{"compound": "amorphous SiO₂ surface with 4.1 OH groups per nm²", "system": "band of the O-H stretch of hydrogen-bonded OH bonded to Ru and Si (one mode per cell) at the reacting site before the step O-H* + O-Ru(EtCp)* → (O)2Ru* + EtCpH (earlier: Ru(EtCp)(dmpd) binds at O-H and loses dmpd as Hdmpd; dmpd = 2,4-dimethylpentadienyl), slab model with a cell area of 1.5 nm²", "method": "r²SCAN+rVV10", "remark": "not checked against measurements; one small patch, and a learned potential made the glass", "infrared intensity (per cell, field normal to the surface) [km/mol]": 61}
{"compound": "amorphous Si3N4 with 4.3 NH2 and 4.3 NH per nm²", "system": "band of the antisymmetric C-H stretch of CH3 bonded to N (the highest in wavenumber of 3 such; 2 modes per cell) at the reacting site after the step N-H* + Hf(NMe2)4 → N-Hf(NMe2)3* + HNMe2, 1.2 nm² cell", "method": "DFT-PBEsol", "remark": "not checked against measurements; one small patch, and a learned potential made the glass; the product may have lower forms", "infrared intensity (per cell, field normal to the surface) [km/mol]": 1.7}
{"compound": "pristine Si(001)(2×1)", "system": "band of the symmetric Si-Cl stretch of Cl bonded to Si (mixed with the motion of the slab's own bonds; Ge-Si stretch of Si bonded to three Cl and Ge; the lower in wavenumber of 2 such; one mode per cell) at the reacting site after the step SiHCl3(g) → SiCl3* + H* (at the two atoms of one dimer (bare Si and bare Ge)), slab model with a cell area of 2.4 nm²", "method": "DFT-PBEsol", "remark": "not checked against measurements; the product may have lower forms; less sure, as it couples to atoms that were held", "infrared intensity (per cell, field normal to the surface) [km/mol]": 0.1}
{"compound": "HfO₂(1̄11) (monoclinic, hydroxylated, terminal OH 2.3/nm², bridging OH 2.3/nm²)", "system": "band of the Si-O stretch of O bonded to three Hf and Si (one mode per cell) at the reacting site after the step O-H* + SiCl4 → O-SiCl3* + HCl, slab model with a cell area of 1.3 nm²", "method": "DFT-PBEsol", "remark": "not checked against measurements; the product may have lower forms; rough, from few k-points", "infrared intensity (per cell, summed over both in-plane directions) [km/mol]": 140}